| formula | space group | system | theory | result |
|---|---|---|---|---|
| Cu2CdSiTe3Se | Cm | - | r2SCAN+rVV10 | bulk modulus B 60 GPa |
| ScInTe3 | Fddd | - | DFT-HSE06 | calculated band gap 0.27 eV |
| Mg7CuZn16As16 | C2/m | - | B3LYP | calculated band gap 0.00 eV |
| alumotantite (aluminum tantalate) | - | silver interstitial defect (Ag(i)) | r2SCAN, against HSE06's band edges | EC − ED 0.61 eV; depth of the deepest CTL from the closest band edge 2.05 eV |